- O3W (space group Cmcm): r2SCAN meta-GGA bulk/shear modulus ratio 2.30, longitudinal sound velocity v_L 6.03 km/s, shear sound velocity 3.16 km/s, average acoustic velocity 3.54 km/s, Θ_D 437 K, lower limit of lattice thermal conductivity 1.2 W m⁻¹ K⁻¹; vs measured: O3W (phase not stated): Debye temperature = 380 K (1 to 55 K, calorimetric, heat capacity)
- AlHfRh4Zn2 (space group P4/mmm): r2SCAN meta-GGA DOS at E_F 0.22 per eV per atom